DFT results

When the (10-1) surface of KGdGeS4 in P21 (ending in Gd over S) is calculated with r²SCAN+rVV10, the magnetic moment within the atomic spheres of the uppermost Gd atoms is 6.95 Bohr magnetons.
When the (310) facet of CoGa<sub>4</sub> in Im-3m, cubic (outermost layer a half layer of CoGa<sub>2</sub>, subsurface 2 Ga) is calculated with r2SCAN, the magnetic moment within the atomic spheres of the uppermost Co atoms is 0.14 Bohr magnetons.
We ran r2SCAN on the (110) surface of LiSr2Fe2N3 in C2/c (ending in half a plane of N over LiSrFe) and found that its magnetic moment within the atomic spheres of the uppermost Fe atoms is 2.54 Bohr magnetons.
We ran r2SCAN on the (31-1) facet of Sr<sub>2</sub>PdIrO<sub>6</sub> in C2/m, monoclinic (outermost layer O, subsurface O, O and Sr<sub>2</sub>PdIr) and found that its magnetic moment within the atomic spheres of the uppermost O atoms is 0.11 Bohr magnetons and its magnetic moment within the atomic spheres of the uppermost Ir atoms is 0.89 Bohr magnetons.
We ran r²SCAN+U on the (100) facet of SrCaCrF<sub>7</sub> in Pnma, orthorhombic (outermost layer F, subsurface CaF<sub>4</sub>) and found that its magnetic moment within the atomic spheres of the uppermost Cr atoms is 2.32 Bohr magnetons.
When the (100) facet of Ti<sub>6</sub>Mn<sub>5</sub>Pt in Immm, orthorhombic (outermost layer Ti<sub>6</sub>Mn<sub>5</sub>Pt, subsurface Ti<sub>6</sub>Mn<sub>5</sub>Pt) is calculated with r2SCAN, the magnetic moment within the atomic spheres of the uppermost Mn atoms is 3.26 Bohr magnetons and the magnetic moment within the atomic spheres of the uppermost Ti atoms is 1.02 Bohr magnetons.
When the (001) facet of wolframite-type nickel(II) molybdate (outermost layer O, subsurface O) is calculated with r²SCAN+U, the magnetic moment within the atomic spheres of the uppermost Ni atoms is 1.62 Bohr magnetons.
When the (10-2) facet of beta-potassium tetrafluoroargentate(II) (outermost layer K, subsurface F and F) is calculated with r2SCAN, the magnetic moment within the atomic spheres of the uppermost Ag atoms is 0.55 Bohr magnetons.
We ran r2SCAN on the (10-1) facet of SrRhF<sub>6</sub> in P-1, triclinic (outermost layer F, subsurface F, F and SrRh) and found that its magnetic moment within the atomic spheres of the uppermost Rh atoms is 0.58 Bohr magnetons.
When the (110) facet of NaCrSi<sub>2</sub>O<sub>6</sub> in C2/c, monoclinic (outermost layer O, subsurface CrO) is calculated with r²SCAN+U, the magnetic moment within the atomic spheres of the uppermost Cr atoms is 2.31 Bohr magnetons.
When the (111) facet of Rh<sub>2</sub>MnGa in Fm-3m, cubic (outermost layer a half layer of Mn, subsurface Rh) is calculated with r2SCAN, the magnetic moment within the atomic spheres of the uppermost Mn atoms is 4.14 Bohr magnetons.
We ran r2SCAN on the (001) facet of CuMg(SeO<sub>4</sub>)<sub>2</sub> in P2<sub>1</sub>/c, monoclinic (outermost layer O, subsurface O, Se, O and O) and found that its magnetic moment within the atomic spheres of the uppermost Cu atoms is 0.58 Bohr magnetons.
We ran r²SCAN+U on the (110) facet of WMo<sub>2</sub>O<sub>6</sub> in P4<sub>2</sub>/mnm, tetragonal (outermost layer O, subsurface 2 O) and found that its magnetic moment within the atomic spheres of the uppermost Mo atoms is 1.50 Bohr magnetons.
When the (10-10) facet of Tb<sub>6</sub>FeSb<sub>2</sub> in P-62m, hexagonal (outermost layer Tb, subsurface Sb) is calculated with r²SCAN+rVV10 (remark: 4f moments left out), the magnetic moment within the atomic spheres of the uppermost Fe atoms is 2.57 Bohr magnetons.
We ran r²SCAN+rVV10 on the (331) facet of cesium hexachloroiridate in Fm-3m, cubic (outermost layer 2 Cl, subsurface CsCl) and found that its magnetic moment within the atomic spheres of the uppermost Ir atoms is 0.58 Bohr magnetons.
When the (100) facet of NaTi<sub>5</sub>Se<sub>8</sub> in C2/m, monoclinic (outermost layer Se, subsurface Ti) is calculated with r2SCAN, the magnetic moment within the atomic spheres of the uppermost Ti atoms is 0.35 Bohr magnetons.
When the (001) surface of InIrO4 in P21/c (ending in O over O and InIr) is calculated with r2SCAN, the magnetic moment within the atomic spheres of the uppermost Ir atoms is 0.54 Bohr magnetons.
When the (0001) surface of Yb2O2(CN2) in P-3m1 (ending in O over Yb) is calculated with r2SCAN, the magnetic moment within the atomic spheres of the uppermost Yb atoms is 0.91 Bohr magnetons.
When the (001) facet of Ba<sub>2</sub>CrO<sub>4</sub> in P2<sub>1</sub>/c, monoclinic (outermost layer Ba, subsurface O, pattern: 2 of 2 that end so) is calculated with r²SCAN+U, the magnetic moment within the atomic spheres of the uppermost Cr atoms is 1.47 Bohr magnetons.
When the (210) facet of CoSb<sub>2</sub>O<sub>4</sub> in P4<sub>2</sub>/m, tetragonal (outermost layer a half layer of Co, subsurface SbO<sub>2</sub>) is calculated with r²SCAN+U, the magnetic moment within the atomic spheres of the uppermost Co atoms is 2.38 Bohr magnetons.
We ran r2SCAN on the (101) facet of KCuAlF<sub>6</sub> in Pnma, orthorhombic (outermost layer F, subsurface Cu and K) and found that its magnetic moment within the atomic spheres of the uppermost Cu atoms is 0.72 Bohr magnetons.
We ran r²SCAN+rVV10 on the (001) facet of C<sub>9</sub>H<sub>8</sub>MnO<sub>6</sub> in P2<sub>1</sub>, monoclinic (outermost layer 2 H (out of C<sub>2</sub>H<sub>3</sub>), subsurface 2 C (out of C<sub>2</sub>H), CH, C, H (out of C<sub>2</sub>H), C<sub>2</sub>H (out of C<sub>2</sub>H<sub>3</sub>) and CHO) and found that its magnetic moment within the atomic spheres of the uppermost Mn atoms is 4.09 Bohr magnetons.
We ran r²SCAN+U on the (01-11) facet of Cu<sub>2</sub>GaCrO<sub>4</sub> in P-3m1, trigonal (outermost layer a half layer of Cr, subsurface O) and found that its magnetic moment within the atomic spheres of the uppermost Cr atoms is 2.21 Bohr magnetons.
When the (001) facet of ZnVSF<sub>5</sub> in P-1, triclinic (outermost layer a half layer of S, subsurface a half layer of S and Zn) is calculated with r2SCAN, the magnetic moment within the atomic spheres of the uppermost V atoms is 1.26 Bohr magnetons.